vdW-DF-cx gives a rhodium-for-palladium substitution (RhPd) in cubic PdSe2 (space group Pa-3, No. 205) (1/8 substitution) a density of states within about 0.4 eV of the Fermi energy of 0.564 states/eV per atom. LDA predicts that a neutral silicon vacancy (VSi) (site 3 of 6) in monoclinic MoSi3C4 (space group Cm, No. 8) (32-atom supercell) has a density of states within about 0.4 eV of the Fermi energy of 0.341 states/eV per atom. r2SCAN+rVV10 predicts that a neutral niobium vacancy (VNb) (next to 6 Br) in hexagonal NbPBr (space group P-6m2, No. 187) (24-atom supercell at -0.75% (0001) epitaxial strain) has a density of states within about 0.4 eV of the Fermi energy of 0.544 states/eV per atom. PBE gives Sb substituting for Ge (3-fold site) in GeSiCSn (space group R3m) (1 in 8) a density of states within about 0.4 eV of the Fermi energy of 0.198 states/eV per atom.